r2SCAN gives an O atom (bonded to 1 In and 3 Zn at 1.92 to 2.32 Å) in non-crystalline In–Ga–Zn oxide with [In]:[Ga]:[Zn] = 5:1:3 (defect-free, quenched sample 5) (remark: such values missed their lab check; a learned potential made the glass) a quadrupole coupling C_Q of ¹⁷O of -0.55 MHz and a field-gradient asymmetry η of 0.80.

r2SCAN with HSE06 band edges + a polaron self-interaction correction gives the Hf(In) defect in ordered In₀.₂₅Al₀.₇₅As (P4̄3m) (an ordered alloy) (remark: such peaks were too low in GaN; this method missed its lab check on levels) an emission peak if radiative (hole capture at charge 0) of 1.55 eV.

r2SCAN predicts that a Zn atom (bonded to 4 O; 3.71 Å from the defect) at an O vacancy holding one H (charge -1; as H on metal; the missing O was bonded to 2 Ga and 2 Zn; nearest metals Zn at 1.8 Å, Zn at 2.2 Å, Ga at 2.7 Å, Ga at 3.1 Å and Ga at 3.4 Å) in non-crystalline In–Ga–Zn oxide with [In]:[Ga]:[Zn] = 1:3:6 (remark: not checked against measurements; a learned potential made the glass; it may ionize in a larger cell; metals trap two of the electrons, and in HSE06 such forms are almost never as stable as charge +1; without the cell's charged background, about 0.2 eV higher per unit of positive charge; with the core hole its sign may differ) has an initial-state Zn 1s binding-energy shift (relative to its element's mean in the defect-free film) of -0.27 eV and an initial-state Zn 1s binding-energy shift (relative to the same atom without the defect) of -0.12 eV.

HSE06 on r2SCAN geometries predicts that the 48 In atoms in amorphous indium gallium oxide with an atomic In:Ga ratio of 2:1 (defect-free, quenched sample 4) (remark: such values missed their lab check, which had only other elements; a learned potential made the glass) has a mean size of the quadrupole coupling C_Q of ¹¹⁵In (over all) of 225 MHz, a mean size of the quadrupole coupling C_Q of ¹¹⁵In (over the 17 bonded to 5 O) of 262 MHz, a mean size of the quadrupole coupling C_Q of ¹¹⁵In (over the 27 bonded to 6 O) of 200 MHz and a mean size of the quadrupole coupling C_Q of ¹¹⁵In (over the 4 bonded to 7 O) of 233 MHz.

LC-ωPBE-D3(BJ)/SMD//B3LYP-D4 gives the aqueous cleavage of the Si-Ge bond of SiH2F-GeH3 (a cluster model of SiGe) by F⁻ (3 further explicit waters, etchant at 1 mol/L, associative path) (remark: this method missed its lab check; ωB97M-V's barriers for Ge and SiGe are far above those from measured etch rates) a Gibbs energy barrier at 25 °C (largest rise from the reactants or any minimum reached first) of 58.2 kJ/mol and a log10 of the Eyring rate per bond in s⁻¹ (25 °C, 1 mol/L of etchant) of 2.6.

LC-ωPBE-D3(BJ)/SMD//B3LYP-D4 gives neutral Ge–Si bond hydrolysis in Ge(SiH₃)(OH)₂–SiH₃ (SiGe cluster model) in water (2 further explicit waters, in pure water, direct path with no adduct) (remark: this method missed its lab check; in ωB97M-V/SMD it lies below a neighboring minimum, so is no barrier from that side) a Gibbs energy of the second transition state relative to the separated reactants (2 H transfers, 25 °C) of 160.7 kJ/mol.

r2SCAN predicts that oxygen vacancy near the interface of (110)-oriented In₀.₅Ga₀.₅As with Al₂O₃ (4.2 Å into the amorphous Al2O3 from interface 2, the lower (110) face of In0.5Ga0.5As against Al2O3, at a site bonded to 3 Al) (remark: one site in one model; one charge is only metastable; includes a wider rearrangement of the stack; a lower structure may be missing; the same calculation in HSE06 missed its lab check) has a transition level above valence band of In0.5Ga0.5As (+2/+1) of 0.66 eV and a transition level above valence band of In0.5Ga0.5As (+2/0) of 0.48 eV.

r2SCAN+rVV10 on rescaled rev-vdW-DF2 geometries predicts that inward diffusion of B at the Si-terminated MnP-type RhSi(011) surface (axes b < a < c, 1.3 B atoms/nm², from its most stable site on the surface to that up to 2.15 Å deep) (remark: not checked against measurements) has an overall barrier (without zero-point energy) of 0.73 eV.

a mean-field microkinetic model on RPBE//rev-vdW-DF2 (worse than guessing on published processes) predicts that thermal Ru ALD on a Ru(101̄5) surface with (EtCp)Ru(DMPD) as precursor followed by O₂ and finally H₂ (doses: 10 Pa for 2 s then 100 Pa for 10 s then 100 Pa for 10 s, with 5 s purges, dmpd: 2,4-dimethylpentadienyl) (remark: this model missed its lab check; every site acts as a step edge in the model; the precursor already loosens a ligand as it lands; the model has no sink for the precursor's carbon, so any that stays limits growth; self-limited growth) has a net Ru growth per cycle (200 °C) of 0.95 atoms/nm².

harmonic transition-state theory on optB88-vdW//rev-vdW-DF2 predicts that the SiHCl₃* → SiCl₃* + H* step on Si-terminated Mo₃Si(110) at a N(CH₃)₂ precoverage of 3.7 nm⁻² (1.35 nm² cell) (remark: the same calculation in rev-vdW-DF2 missed its lab check on clean surfaces' barriers; the layer rearranges into a higher form than its reference, and a lower one may exist; the search may have missed a lower arrangement of the layer; any barrier to entering the layer is left out; may be too fast, as any rise to the separated fragments isn't counted) has a log10 of the reaction probability per collision from the gas (300 °C, if the layer doesn't block it) of -4.7.

PBEsol + Landauer transport predicts that the L10 TiAl(101) / 7.2 F atoms per nm² / L10 TiAl(101) junction (listed from the bottom up, close-packed rows parallel, the two leads aligned) (remark: the same calculation in r2SCAN missed its lab check on sharp joins of pure metals; an idealized interface; its magnetic state is unsure) has a specific resistance of one spin channel alone (spin up) of 4.98 fΩ m² and a specific resistance of one spin channel alone (spin down) of 4.98 fΩ m².

r2SCAN+rVV10 gives an adsorbed cobalt cluster of 5 atoms on clean monoclinic WO₃(001) (lowest flat-lying form) (remark: an atom lies within the surface; the flat form isn't level) a shortest Co-Co distance within the cluster of 2.19 Å, a shortest distance to a surface O atom of 1.84 Å, a net Bader charge on the cluster of 2.49 e, a net Hirshfeld spin moment on the cluster of 9.8 μB and an adhesion energy against the free cluster frozen in this shape (positive if bound) of 8.62 eV.

r2SCAN+rVV10 gives the (101̄0) face of β-Si₃N₄, initially adsorbate-free, following HBr uptake of 2.3 molecules/nm² (1.32 nm² cell) (remark: a rebuilt layer, which a real surface needn't reach) a mean Bader charge (added H bonded to 1 N) of 0.44 e and a mean H-N bond length (added H bonded to 1 N) of 1.016 Å.

LAK on r2SCAN geometries gives Si₃Ge:Be (P-4m2, [Be] = 7.5×10²⁰ cm⁻³, 6.25% of Ge sites) (ordered alloy, periodic array of neutral dopants, at the undoped r2SCAN lattice, no spin-orbit coupling) (remark: the same calculation in HSE06 missed its lab check) an optical effective mass (undoped host with as many holes in rigid bands) of 0.389 m_e and a unscreened plasma energy (undoped host with as many holes in rigid bands) of 2.31 eV.

RPBE//rev-vdW-DF2 gives the reaction AlH2(dmap)* → AlH(dmap)* + H* on Al-terminated Ni2Al3(10-11) (dmap: 1-dimethylamino-2-propoxide) (remark: this method puts whole depositions too far uphill) a reaction energy (each species adsorbed separately) of 0.02 eV.

r2SCAN ΔSCF gives the Va(O)–Sn(Hf) center in monoclinic HfO₂ (charge -2, on the O site with 3 Hf at 2.04 to 2.14 Å, atom: Sn with 4 O at 2.16 to 2.60 Å, part of the defect) (remark: such values missed their lab check, which had only other elements) a core-level Sn 3d binding-energy shift (relative to Sn on Hf's site at charge 0) of -3.01 eV, an initial-state part of the Sn 3d shift (relative to Sn on Hf's site at charge 0) of -2.38 eV and a final-state (screening) part of the Sn 3d shift (relative to Sn on Hf's site at charge 0) of -0.63 eV.

LAK on r2SCAN geometries gives an O atom (bonded to 4 In; to 3 In without the defect; 2.98 Å from the defect) at an O vacancy holding two H (charge +2; as one H on metal and a hydroxyl; the missing O was bonded to 2 In and 1 Ga; nearest metals Ga at 1.8 Å, In at 2.0 Å, In at 2.3 Å, In at 3.2 Å and In at 3.5 Å) in amorphous In-Ga-Zn oxide (In:Ga:Zn = 10:1:1) (remark: such values missed their lab check; a learned potential made the glass) a quadrupole coupling C_Q of ¹⁷O of -1.85 MHz.

r2SCAN gives an O atom (bonded to 3 Ga; 3.57 Å from the defect) at interstitial H (charge -1; as H on metal; nearest metals Ga at 1.6 Å, Ga at 2.3 Å, Ga at 2.4 Å, Ga at 2.8 Å and Ga at 3.0 Å) in amorphous In-Ga oxide (In:Ga = 1:5) (remark: such values missed their lab check; a learned potential made the glass; usually not the lowest form at this charge) a quadrupole coupling C_Q of ¹⁷O of 4.93 MHz and a field-gradient asymmetry η of 0.53.

r2SCAN on HSE06 geometries gives the Va(O)–Ta(Zr) center in monoclinic ZrO₂ (P2₁/c) (charge 0, spin 1/2, on the O site with 4 Zr at a mean 2.21 Å, about C1 symmetry, nucleus: Zr with 6 O at 2.04 to 2.31 Å, 3.32 Å from the atom with the most spin) a net spin on the atom (in its Voronoi cell) of 0.030 electrons.

r2SCAN on HSE06 geometries predicts that the Va(Zr) defect in zircon (ZrSiO₄) (charge -1, spin 1/2, about C1 symmetry) (remark: this charge is never the stable one; the state is in doubt) has a net spin on all the O atoms of 1.02 electrons, a net spin on all the Si atoms of -0.01 electrons and a net spin on all the Zr atoms of -0.01 electrons.

r2SCAN predicts that the Ga(Nb) defect in NbAl₃ (I4/mmm) has a Bader charge of Ga of -0.69 e, a magnetic moment of Ga of 0 μB, a relaxation volume of 4.8 Å³ and a shortest Ga-Al distance of 2.73 Å.

ωB97X-D3(BJ) gives the transition state of the gas-phase protolysis Pt(CH3O)(CH3)2Cp + CH3OH → Pt(CH3O)2(CH3)Cp + CH4 (singlet path) a Pt-C distance (breaking bond) of 2.27 Å, a Pt-C Mayer bond order (breaking bond) of 0.53, a H-O distance (breaking bond) of 1.40 Å, a H-O Mayer bond order (breaking bond) of 0.29, a Pt-O distance (forming bond) of 2.13 Å and a Pt-O Mayer bond order (forming bond) of 0.41.

r2SCAN+rVV10 predicts that a wurtzite-phase ZnO(0001) film with top and bottom IrAl(110) electrodes shorted together (8 cation planes thick, CsCl-type IrAl strained to fit the film, abrupt single-domain model) (remark: not checked against measurements; the electrode is strained by up to 6.5%; an electrode reconstructed; a band edge is near the Fermi level in r2SCAN+rVV10, so carriers may spill into the film) has an out-of-plane electric field in the film (negative if it opposes the polarization) of 2.1 MV/cm.

PBEsol on r2SCAN+rVV10 geometries gives a wurtzite Al₀.₆₇Sc₀.₃₃N(0001) film sandwiched between Si-terminated CoSi₂(111) electrodes under short-circuit conditions (8 cation planes thick, ordered alloy with zigzag chains of the rarer cation, fluorite-type CoSi2 strained to fit the film, abrupt single-domain model, polarized from bottom to top, with one N vacancy in the outermost layer at the bottom interface, one per 83 Å², neutral cell) (remark: not checked against measurements; an electrode reconstructed) a vacancy formation energy (relative to N2 at 0 K, uncorrected) of 2.55 eV.

r2SCAN+rVV10 gives a freestanding ZnO thin film with (0001) orientation and 6 cation layers derived from the wurtzite structure (P63mc) (2×2 cell, with 1 × (NH2⁻ added on the positive face and H⁺ added on the negative face) per 36 Å² cell) (remark: not checked against measurements) an effective coordination number in cation layer 1 (counted from the polarization's positive face) of 3.5, an effective coordination number in cation layer 2 (counted from the polarization's positive face) of 3.8, an effective coordination number in cation layer 3 (counted from the polarization's positive face) of 3.8, an effective coordination number in cation layer 4 (counted from the polarization's positive face) of 3.8, an effective coordination number in cation layer 5 (counted from the polarization's positive face) of 3.8 and an effective coordination number in cation layer 6 (counted from the polarization's positive face) of 3.7.

r2SCAN predicts that a Zn atom (bonded to 4 O; 2.46 Å from the defect) at interstitial H (charge -1; as a hydroxyl; nearest metals Zn at 2.5 Å, In at 2.5 Å, Zn at 2.5 Å, In at 2.9 Å and Zn at 3.1 Å) in amorphous In-Zn oxide (In:Zn = 2:1) (remark: such values missed their lab check; a learned potential made the glass; it may ionize in a larger cell; metals trap two of the electrons, and in HSE06 such forms are almost never as stable as charge +1) has a quadrupole coupling C_Q of ⁶⁷Zn of 15.9 MHz and a field-gradient asymmetry η of 0.34.

r2SCAN molecular dynamics predicts that the recoil ejection of SiI from the surface of Si(100)(2×1) with H–Si–Si–H dimers after replacement of H by I to a coverage of 6.8 × 10¹⁴ atoms/cm² (kick along the outward normal to the group SiI as a whole, which has 3 Si-Si bonds to the surface and whose Si lies 2.45 Å below the highest atom, 1.18 nm² cell at 0 K, one trajectory after a recoil of 27.43 eV, the departing fragment being the kicked atoms with any ligands that hung on them, less any that have broken away) has a rise of the departing fragment (at 9.01 fs) of 0.52 Å, a rise of the departing fragment (at 18.32 fs) of 1.05 Å, a rise of the departing fragment (at 27.76 fs) of 1.56 Å, a rise of the departing fragment (at 37.35 fs) of 2.06 Å, a rise of the departing fragment (at 47.11 fs) of 2.56 Å and a rise of the departing fragment (at 57.09 fs) of 3.06 Å.

DD-PBE0 on HSE06 geometries gives Mg on In's site next to interstitial F in bixbyite In2O3 (Ia-3) (charge -1, spin 1/2, on the In site with 6 O at a mean 2.18 Å, about C1 symmetry, nucleus: Mg with 6 O at 2.01 to 2.20 Å, part of the defect, 2.01 Å from the atom with the most spin) (remark: a lower, rearranged state exists; the isotropic part lacks core polarization) an isotropic ²⁵Mg hyperfine coupling a of 3.29 MHz and an axial ²⁵Mg hyperfine coupling b (A∥ = a + 2b) of -0.36 MHz.

rev-vdW-DF2 gives a single H atom bound to the Al/Sc-terminated Al₃Sc(111) slab already bearing 8.6 Br adatoms per nm² (1.16 nm² cell) a shortest bond from adsorbate H to surface Al of 1.74 Å and a shortest bond from adsorbate H to surface Sc of 2.01 Å.

HSE06 at r2SCAN's lattice gives Al on Sc's site next to N on O's site in cubic Sc2O3 (Ia-3) (charge +4, C1 symmetry, local vibrational mode: the 3rd highest of 6 found about its light atoms) (remark: its lab check passed, but had no case like this) a harmonic wavenumber of 837 cm-1.

LDA predicts that HfO₂ + 12.5 at.% Y (cation basis), orthorhombic Pbca, antipolar, with 3.12% of O sites empty to balance the dopant charge (clamped to the polar phase's (001) plane at -2% biaxial strain, in its own lowest orientation, one quasi-random Hf28Y4O62 cell) (remark: not checked against measurements) has a shortest edge of the pseudocubic cell of 4.916 Å, a middle edge of the pseudocubic cell of 5.084 Å and a longest edge of the pseudocubic cell of 5.223 Å.

LAK on r2SCAN geometries gives a Ga atom (bonded to 4 O; 3.93 Å from the defect) at interstitial H (charge -1; as H on metal; nearest metals Zn at 1.7 Å, Ga at 1.8 Å, Zn at 3.1 Å, Zn at 3.2 Å and Ga at 3.2 Å) in amorphous gallium zinc oxide with an atomic Ga:Zn ratio of 1:1 (remark: such values missed their lab check; a learned potential made the glass; usually not the lowest form at this charge) a quadrupole coupling C_Q of ⁷¹Ga of 23.3 MHz.